Computed values

Within SCAN, V₆IrGe [Pm3̄] is found to have an atomic volume of 13.2 Å³/atom.